DFT results

r²SCAN+D4 gives BiCdO2I (space group P21/m) a calculated density of 7.17 g/cm^3.
r2SCAN meta-GGA gives Cr2S3 (space group R-3c) a calculated density of 3.89 g/cm^3 and a cohesive energy of the solid of 4.20 eV atom⁻¹. Experimentally, Cr2S3 (phase not stated) has a cohesive energy of 4.05 eV per atom (heats of formation). Experimentally, Cr2S3 (rhombohedral, R-3) has a density of 3.77 g/cm³.
r2SCAN meta-GGA gives BaPtC3 (space group R-3m) a calculated density of 7.51 g/cm^3, a formation energy with respect to competing phases of -15 meV/atom, a cohesive energy of the solid of 6.50 eV atom⁻¹ and a total DOS at the Fermi energy of 0.22 per eV per atom.
r²SCAN+rVV10 predicts that CsZrI3 (space group P63/mmc) has a calculated density of 5.12 g/cm^3, a formation energy with respect to competing phases of 81 meV/atom, a cohesive energy of the solid of 3.49 eV atom⁻¹ and a total DOS at the Fermi energy of 0.29 per eV per atom.
r2SCAN meta-GGA predicts that Na6Te5 (space group Imm2) has a calculated density of 3.72 g/cm^3, a formation energy with respect to competing phases of 111 meV/atom and a cohesive energy of the solid of 2.45 eV atom⁻¹.
r²SCAN+rVV10 gives Si3(BO3)4 (space group I-43d) a calculated density of 2.08 g/cm^3, a formation energy with respect to competing phases of 50 meV/atom and a cohesive energy of the solid of 6.64 eV atom⁻¹.
r2SCAN meta-GGA gives RbCd2 (space group Fd-3m) a calculated density of 5.35 g/cm^3, a cohesive energy of the solid of 0.99 eV atom⁻¹ and a total DOS at the Fermi energy of 0.61 per eV per atom.
r²SCAN+rVV10 predicts that Pd4PbSb2As (space group Imm2) has a calculated density of 9.99 g/cm^3, a formation energy with respect to competing phases of 10 meV/atom, a cohesive energy of the solid of 4.08 eV atom⁻¹ and a total DOS at the Fermi energy of 0.38 per eV per atom.
r2SCAN meta-GGA gives YRh4Be6 (space group P-6m2) a calculated density of 6.79 g/cm^3, a formation energy with respect to competing phases of 270 meV/atom, a cohesive energy of the solid of 4.80 eV atom⁻¹ and a total DOS at the Fermi energy of 0.33 per eV per atom.
r2SCAN meta-GGA gives Y2Mo3Pb4 (space group Immm) a calculated density of 9.80 g/cm^3, a formation energy with respect to competing phases of 216 meV/atom, a cohesive energy of the solid of 4.17 eV atom⁻¹ and a total DOS at the Fermi energy of 0.60 per eV per atom.
r2SCAN meta-GGA predicts that SrAlB4 (space group P6/mmm) has a calculated density of 4.07 g/cm^3, a formation energy with respect to competing phases of 440 meV/atom, a cohesive energy of the solid of 5.06 eV atom⁻¹ and a total DOS at the Fermi energy of 0.23 per eV per atom.
r²SCAN+rVV10 gives Y2O2(O2) (space group C2/m) a calculated density of 5.26 g/cm^3, a formation energy with respect to competing phases of -16 meV/atom and a cohesive energy of the solid of 6.64 eV atom⁻¹.